Simulation summary

Ge dangling bond with three Ge back-bonds in the near-interface region of Ge(001) covered by HfO$_2$, 0.7 Å into the Ge from interface 2, the lower (001) face of Ge against HfO2, total charge +1, reaction: Ge-H + H on an anion → bare Ge + H2; hybrid DFT (HSE06) (remark: one path at one site in one model; the H2 is bound to the site; a doubtful saddle; no saddle lies above both ends; not checked against measurements); energy of the transition state with respect to a lone neutral dangling bond, a free H$_2$ molecule and a hole at the Ge VBM: 0.24 eV
a Ge dangling bond (backed by two Ge and one O) near the interface of GeO2 on Ge(001), 0.9 Å into the Ge from interface 1, total charge +1, reaction: Ge-H + H on an anion → bare Ge + H2; DFT (r2SCAN) (remark: one path at one site in one model; not checked against measurements); energy of the transition state with respect to a lone neutral dangling bond, a free H$_2$ molecule and a hole at the Ge VBM: 0.56 eV; energy of the final configuration relative to an isolated uncharged dangling bond, H$_2$ in vacuum and a hole at the valence-band maximum of germanium: 0.44 eV